Simulation summary

[ωB97M-V/SMD//B3LYP-D4] third transition state in the aqueous cleavage of the Si-Si bond of SiH(SiH3)F-SiH3 (a cluster model of silicon) by water (helped by H3PO4), 3 further explicit waters, etchant at 1 mol/L, associative path; at this point: 3 H transfers: IAO partial charge of the central Si = 1.27 e, IAO-derived partial atomic charge on the Si being displaced = -0.10 e
[ωB97M-V/SMD//B3LYP-D4] third intermediate along the aqueous OH⁻ etching pathway of SiGe, modeled as Si-Ge bond cleavage in the SiF3-Ge(GeH3)3 cluster, 3 further explicit waters, etchant at 1 mol/L, associative path; at this point: with the bond broken and a new group on the center: IAO partial charge of the central Si = 2.03 e, IAO-derived partial atomic charge on the Ge being displaced = -0.45 e
[ωB97M-V/SMD//B3LYP-D4] second intermediate in the aqueous cleavage of the Si-H bond of SiH(CH3)2-H (a cluster model of hydrogen-rich SiC or SiCO) by OH⁻, 3 further explicit waters, etchant at 1 mol/L, associative path; at this point: with the bond broken and a new group on the center: IAO partial charge of the central Si = 1.41 e, IAO-derived partial atomic charge on the H being displaced = -0.59 e, new-bond Si–O Wiberg index = 0.76
[ωB97M-V/SMD//B3LYP-D4] transition state in the aqueous oxidation of the Si-Si bond of SiH2(SiH3)-SiH3 (a cluster model of silicon) by H2SO5, 3 further explicit waters, etchant at 1 mol/L, its parts already together, one-step oxidation; at this point: 2 Si-O bonds form, Si-Si breaks, O-O breaks and 2 H transfers: IAO partial charge of the central Si = 0.18 e, IAO-derived partial atomic charge on the Si being displaced = 0.60 e
[ωB97M-V/SMD//B3LYP-D4] second intermediate in the aqueous cleavage of the Si-Ge bond of Si(OH)2-Ge on an edge of a ten-atom cage cut from silicon and capped with H, as on a (100) face, with Si elsewhere (a cluster model of SiGe) by water, 3 further explicit waters, in pure water, associative path; at this point: with the bond broken and a new group on the center: IAO partial charge of the central Si = 1.57 e, IAO-derived partial atomic charge on the Ge being displaced = -0.47 e
[ωB97M-V/SMD//B3LYP-D4] the second intermediate in the aqueous cleavage of the Si-Si bond of Si(OH)3-Si(GeH3)3 (a cluster model of SiGe) by OH⁻, 3 further explicit waters, etchant at 1 mol/L, associative path; at this point: with the bond broken and a new group on the center: IAO partial charge of the central Si = 1.93 e, IAO-derived partial atomic charge on the Si being displaced = -0.37 e
[ωB97M-V/SMD//B3LYP-D4] the third transition state in the aqueous cleavage of the Si-Ge bond of Si(OH)2-Ge on an edge of a ten-atom cage cut from silicon and capped with H, as on a (100) face, with Si elsewhere (a cluster model of SiGe) by HF2⁻, 3 further explicit waters, etchant at 1 mol/L, associative path; at this point: H transfer: IAO partial charge of the central Si = 1.59 e, IAO-derived partial atomic charge on the Ge being displaced = -0.28 e
[ωB97M-V/SMD//B3LYP-D4] third transition state in the aqueous cleavage of the Si-Si bond of SiH2(OH)-SiH3 (a cluster model of silicon) by F⁻ with NH4⁺, 3 further explicit waters, etchant at 1 mol/L, its parts already together, associative path; at this point: H transfer: IAO partial charge of the central Si = 1.42 e, IAO-derived partial atomic charge on the Si being displaced = -0.11 e
[ωB97M-V/SMD//B3LYP-D4] the third transition state in the aqueous cleavage of the Si-C bond of SiF3-C≡CH (a cluster model of a low-k film, as made or after a plasma) by OH⁻, 3 further explicit waters, etchant at 1 mol/L, associative path; at this point: 2 H transfers: IAO partial charge of the central Si = 2.09 e, IAO-derived partial atomic charge on the C being displaced = -0.54 e
[ωB97M-V/SMD//B3LYP-D4] TS3 of F⁻ attack on the Si-Ge bond of the Si(OH)2F-GeH3 cluster model of SiGe in aqueous solution, 3 further explicit waters, etchant at 1 mol/L, associative path; at this point: H transfer: IAO partial charge of the central Si = 2.02 e, IAO-derived partial atomic charge on the Ge being displaced = -0.14 e
[ωB97M-V/SMD//B3LYP-D4] third transition structure of water cleaving the Si-Ge bond of Si(OH)3-Ge(GeH3)3 (SiGe cluster model) in aqueous solution, 3 further explicit waters, in pure water, associative path; at this point: H transfer: IAO partial charge of the central Si = 1.94 e, IAO-derived partial atomic charge on the Ge being displaced = -0.45 e
[ωB97M-V/SMD//B3LYP-D4] the fifth transition state in the aqueous cleavage of the Si-H bond of SiH2(NH2)-H (a cluster model of hydrogen-rich nitride or polysilazane) by F⁻, 3 further explicit waters, etchant at 1 mol/L, associative path; at this point: 2 H transfers: IAO partial charge of the central Si = 1.39 e, IAO-derived partial atomic charge on the H being displaced = -0.48 e
[ωB97M-V/SMD//B3LYP-D4] third transition state in the aqueous cleavage of the Si-H bond of Si(OH)3-H by NH2O⁻, 3 further explicit waters, etchant at 1 mol/L, associative path; at this point: H transfer: IAO partial charge of the central Si = 1.91 e, IAO-derived partial atomic charge on the H being displaced = -0.46 e
[ωB97M-V/SMD//B3LYP-D4] the third transition state in the aqueous cleavage of the Si-Ge bond of SiH(GeH3)(OH)-GeH3 (a cluster model of SiGe) by F⁻ with NH4⁺, 3 further explicit waters, etchant at 1 mol/L, its parts already together, associative path; at this point: H transfer: IAO partial charge of the central Si = 1.30 e, IAO-derived partial atomic charge on the Ge being displaced = -0.14 e
[ωB97M-V/SMD//B3LYP-D4] the third transition state in the aqueous cleavage of the Si-Si bond of SiH2(OH)-SiH3 (a cluster model of silicon) by water (helped by NH3), 3 further explicit waters, etchant at 1 mol/L, associative path; at this point: H transfer: IAO partial charge of the central Si = 1.34 e, IAO-derived partial atomic charge on the Si being displaced = -0.05 e
[ωB97M-V/SMD//B3LYP-D4] third transition state (TS3) in the aqueous cleavage of the Si-Si bond of Si(OH)3-SiF3, a cluster model of silicon, by OH⁻, 3 further explicit waters, etchant at 1 mol/L, associative path; at this point: 2 H transfers: IAO partial charge of the central Si = 1.89 e, IAO-derived partial atomic charge on the Si being displaced = 1.04 e
[ωB97M-V/SMD//B3LYP-D4] second intermediate in the aqueous cleavage of the Si-Si bond of SiF3-SiH2CH3 (a cluster model of carbon-doped silicon) by OH⁻, 3 further explicit waters, etchant at 1 mol/L, associative path; at this point: with the bond broken and a new group on the center: IAO partial charge of the central Si = 2.11 e, IAO-derived partial atomic charge on the Si being displaced = -0.01 e, new-bond Si–O Wiberg index = 0.90